{"formula": "In3GaTe2SeS", "case": "sheet", "xc": "PBE", "energy of formation [eV/atom]": -0.43}
{"formula": "beta-Si3N4", "sg": "P63/m", "case": "Al substituting for Si, 1 in 12", "xc": "PBE", "substitution energy [eV]": 1.29}
{"formula": "GaScF6", "sg": "R-3, #148", "xc": "PBE", "remark": "doubtful", "lattice constant c [Å]": 13.72, "mean distance from Ga to its 6 nearest neighbours [Å]": 1.934}
{"formula": "SbVSe4", "sg": "P2/m, #10", "case": "2D sheet, 1 layer", "xc": "PBE+D3(BJ)", "energy of formation [eV/atom]": -0.27}